First-principles data

With Boltzmann equation in r2SCAN, we obtain for CdZn7O8 (space group P3m1) a ratio of largest to smallest principal lattice thermal conductivity at 300 K from the phonon Boltzmann equation at the r²SCAN level of 1.12, a lowest directional κ_L at 300 K (r2SCAN, phonon BTE) of 14.53 W m⁻¹ K⁻¹, a mean ratio of phonon line width to phonon frequency at 300 K (DFT-BTE, r2SCAN) of 0.98 % and a mean phonon thermal conductivity at 300 K calculated with the r2SCAN functional of 15.13 W m⁻¹ K⁻¹.
Calculations on the Cd₄Na₃ (112) surface (space group Immm) with r2SCAN+rVV10 yield a work function Φ of 2.5 eV.
With r2SCAN+rVV10, we obtain for monoclinic BiSrO₃ a B_0 of 125 GPa.
Calculations on CuIn2PS2 (space group I-4m2) with r2SCAN yield an electron-phonon coupling strength calculated with r2SCAN at a hole concentration of 0.1 per atom of 0.16, an ω_log (r2SCAN, 0.1 holes/atom) of 12.4 meV, a r2SCAN-based critical temperature for superconductivity in anisotropic theory under p-type doping of 0.1 holes per atom of 0.0 K and a superconducting T_c at 0.1 holes/atom (r2SCAN) of 0.0 K.
Calculations on Y4Al2O (space group I4/mmm) with r2SCAN yield a mass of H₂O taken up from ice in the first step relative to the material's initial mass of 1.5 %.
Calculations on AgZnGaTe3 (space group Cm) with r2SCAN with independent particles and HSE06's gap, at long wavelengths yield a long-wavelength birefringence in the independent-particle approximation of 0.051 and an index of refraction n(λ → ∞) at the independent-particle level of 2.93.
Calculations on Ru3IrO8 (space group Immm) with r2SCAN+DMFT at 600 K yield a change in resistivity ρ on lowering the assumed scattering rate from Γ to Γ/10 of 77 %.
With HSE06, on the structure from r2SCAN+U, of the electrons alone, at long wavelengths, we obtain for pyrochlore Lu2V2O7 (space group Fd-3m) a birefringence of 0.000 and a n of 2.355.
Calculations on TmCrO3 (space group Pnma) with r2SCAN+U yield a V/N of 11 Å^3/atom.
With phonons alone in r2SCAN, at 300 K, we obtain for Pd4Si (space group Cmmm) a conduction-electron mean free path at 300 K calculated with r2SCAN plus any correction for spin-orbit interaction of 17.9 nm and a r2SCAN electron-phonon resistivity at 300 K, SOC-corrected where applicable of 7.08 μΩ cm.
With r2SCAN, we obtain for WTa₃ (space group Immm) a magnetic moment of 0.0 μB per atom.
Calculations on the Ni₂Sc₇Te₂ (010) surface (space group Imm2) with r2SCAN yield a work function Φ of 3.8 eV.
Calculations on Ga₃NiZr₂ (space group Cm) with r2SCAN yield a density ρ of 7.52 g/cm3, a formation energy with respect to competing phases of 20 meV per atom, a cohesive energy of 4.74 eV per atom and a DOS at the Fermi level of 0.46 per eV per atom.
With PBEsol, we obtain for AlMgY₃ (space group Cmcm) a formation energy of -0.2 eV per atom.
Calculations on ZnSiBi₂ (space group I4̄2d) with r2SCAN+rVV10 yield a V/N of 30 Å^3/atom.
With r2SCAN, we obtain for the BiNdO₂Cl₂ (001) surface (space group P4mm) (remark: may be polar) a surface energy γ of 0.4 J/m².
Calculations on ReP₃ (space group Pnma) with r2SCAN yield a theoretical band gap of 0.2 eV.
Calculations on ZnCdMg₁₄O₁₆ (space group P4/mmm) with r2SCAN yield a V/N of 10 Å^3/atom.
With r2SCAN+rVV10, we obtain for BaSnS3 (space group Pnma) a V/N of 24 Å^3/atom.
With PBEsol, we obtain for Be₂Co₃Lu (space group P6/mmm) a V/N of 12 Å^3/atom.
With a thermal average over PBEsol's bands (fitted to HSE06's, with spin-orbit coupling), we obtain for InSbS₃ (space group Pnma) a conductivity effective mass of holes from the HSE06 band structure of 1.138 m0.
With derived from AMSET without the carriers' screening of phonons (r2SCAN's bands fitted to HSE06's, with spin-orbit coupling), and from the phonons' Boltzmann equation (r2SCAN), we obtain for Li₂GeS₃ (space group Cmc2₁) a peak n-type ZT at 600 K with the lattice thermal conductivity scaled from 300 K of 0.097.
Calculations on the Sc₂O (0001) surface (space group P3̄m1) with r2SCAN yield a surface energy γ of 1.4 J/m².
With a photodiode's simulation (drift-diffusion, with HSE06's gap and carriers and r2SCAN's spectrum), we obtain for MgHgTe2 (space group I-42d) (wavelength: 355, thickness: 2000, diameter: 80, bias: 5, gap: HSE06, bands: hse06) a photodiode f_3dB of 7.11 GHz, a photodiode quantum efficiency (QE) at 355 nm of 100 %, a bandwidth-efficiency product of 7.11 GHz and a saturation current density J_sat of 519.0 A/cm².